First-principles data

[DFT-HSE06] PuSrRb2O6 (Fm-3m): calculated smallest direct gap = 2.53 eV, calculated band-gap energy (incl. SOC) = 2.13 eV, calculated minimum vertical band gap in the presence of SOC = 2.14 eV